{"compound": "F5MnTl", "space_group": "Pnma", "method": "r2SCAN", "largest spin moment on one atom [μB]": 4.530}
{"compound": "BFeSiTi4", "space_group": "Cmc2_1", "method": "PBE", "largest spin moment on one atom [μB]": 0.710}